C49 TiSi2 (space group Cmcm), neutral Si vacancy (8-fold site), 30-atom cell; r2SCAN meta-GGA; electronic density of states near the Fermi level (within about 0.4 eV) 0.310 states/eV per atom
Co2NiCu (space group Pmm2); PW91; electronic density of states near the Fermi level (within about 0.4 eV) 1.102 states/eV per atom; spin polarisation in the vicinity of the Fermi level -67.57 %; largest single-site spin moment (m_max) 1.671 μB
TiTaSi4 (space group F222), Nb dopant on a Ta site, 25% Nb; DFT (PBE); electronic density of states near the Fermi level (within about 0.4 eV) 0.292 states/eV per atom
rammelsbergite (NiAs2) (space group Pnnm), Co dopant on a Ni site, 1 in 8; DFT (PBEsol); electronic density of states near the Fermi level (within about 0.4 eV) 0.348 states/eV per atom
ZrNbCN (space group P4/mmm); DFT (PBE); electronic density of states near the Fermi level (within about 0.4 eV) 0.383 states/eV per atom
MgSc2Ga2 (space group P4/mbm), Cd substituting for Ga, 25% Cd; r2SCAN meta-GGA (remark: doubtful: it relaxed to a cell whose proportions differ from the given one's by over 8%); electronic density of states near the Fermi level (within about 0.4 eV) 0.669 states/eV per atom
ordered Hf0.5Ti0.5N (space group P4/mmm), O dopant on a N site (next to 2 Hf and 4 Ti), 1 in 16; DFT (PBEsol); electronic density of states near the Fermi level (within about 0.4 eV) 0.382 states/eV per atom
CoNi2S4 (space group I4_1/amd), neutral Ni-on-Co antisite, 28-atom cell; PW91; electronic density of states near the Fermi level (within about 0.4 eV) 0.566 states/eV per atom